Q: What does PBE give for InGaAsSb (R3m)?
A: The density of states at the Fermi level is 0.097 states/eV per atom.

Q: What does PBE give for zinc-blende SnGe?
A: The density of states at the Fermi level is 0.051 states/eV per atom, the shear modulus (Hill average) is 29.08 GPa, the Young's modulus (Hill average) is 71.95 GPa, the elastic constant C11 is 73.42 GPa, the elastic constant C12 is 31.69 GPa and the elastic constant C44 is 36.33 GPa.

Task: estimate the r2SCAN result for Zr₃N (R3̄c).
Answer: density of states at the Fermi level 0.759 states/eV per atom

Q: What does r2SCAN give for TaTiSi₂ (Pmc2₁) (remark: doubtful)?
A: The density of states at the Fermi level is 0.430 states/eV per atom.

Q: What does PBEsol give for CoPd₃Si₄ (Pm)?
A: The density of states at the Fermi level is 0.269 states/eV per atom.

Q: What does vdW-DF give for platinum (Pt) (Fm3̄m)?
A: The density of states at the Fermi level is 2.288 states/eV per atom, the mean Fermi velocity is 3.531 10⁵ m/s, the elastic constant C11 is 233.0 GPa, the elastic constant C12 is 192.0 GPa and the elastic constant C44 is 52.38 GPa.
In the lab, it shows a C11 of 346.7 GPa (fcc, 298 K), a C12 of 250.7 GPa (single crystal, 300 K) and a C44 of 76.5 GPa (single crystal, 300 K).

Q: What does PBEsol give for indium monoantimonide (InSb) (P6₃/mmc)?
A: The density of states at the Fermi level is 0.524 states/eV per atom, the mean Fermi velocity is 8.866 10⁵ m/s and the energy relative to the zinc blende structure is 106.3 meV/atom.

Q: What does PBEsol give for a freestanding sheet of tantalum(IV) oxide (TaO₂)?
A: The density of states at the Fermi level is 0.646 states/eV per atom.